Simulation summary

Task: estimate the HSE06 result for W_S in free-standing monolayer 2H-WS2 under 2% biaxial compressive strain (remark: the same atoms are lower as another defect; not checked against measurements).
Answer: formation energy of the neutral defect with respect to body-centered cubic tungsten and α-sulfur 6.66 eV, formation energy of the neutral defect under W-rich conditions 5.31 eV and formation energy of the neutral defect under S-rich conditions 9.36 eV

Task: estimate the HSE06 result for O on Se's site in free-standing monolayer SnSe (puckered) (remark: not checked against measurements).
Answer: E_f(q = 0), O2 gas and solid Se references -0.99 eV

Task: estimate the HSE06 result for freestanding monolayer h-BN with S substituted at the N site (remark: depends on the cell's size; a lower bound, as the guest's own compounds aren't counted; not checked against measurements).
Answer: B-rich formation energy for charge state q = 0, with sulfur supplied from α-S 2.26 eV and N-rich formation energy for charge state q = 0, with sulfur supplied from α-S 4.93 eV

Task: estimate the rev-vdW-DF2 result for substitutional Mg on the In site in freestanding InSe monolayer (remark: not checked against measurements).
Answer: formation energy when neutral (from hcp Mg and solid In) -0.15 eV

Task: estimate the r2SCAN+rVV10 result for Mo-site Ir in free-standing 2H-MoSe2 single layer (remark: not checked against measurements).
Answer: formation energy of the uncharged defect relative to face-centred cubic iridium and body-centred cubic molybdenum 3.41 eV

Q: What does rev-vdW-DF2 give for Sb on W's site in free-standing monolayer 2H-WSe2 (remark: not checked against measurements)?
A: The formation energy when neutral (from solid Sb and bcc W) is 4.47 eV.

Task: estimate the HSE06 result for Nb_Mo in freestanding 1L MoS2 (2H phase, biaxial strain ε = +4%) (remark: a lower bound, as the guest's own compounds aren't counted; not checked against measurements).
Answer: formation energy at q = 0 under molybdenum-rich conditions with body-centered cubic niobium as the Nb source -0.97 eV and formation energy at q = 0 under sulfur-rich conditions with body-centered cubic niobium as the Nb source -3.74 eV

Task: estimate the rev-vdW-DF2 result for O_S point defect in 1L Janus MoSSe (2H), free-standing (remark: not checked against measurements).
Answer: neutral formation energy from O2 gas and α-S -1.17 eV